{"compound": "GaS2", "space_group": "P-1", "system": "sheet, 3 layers", "method": "rSCAN", "ionization potential [eV]": 5.29}
{"compound": "ordered In0.5Ga0.5P", "space_group": "#8", "system": "(010) surface, 10.0 Å thick film", "method": "PBEsol+D3(BJ)", "ionization potential [eV]": 5.18}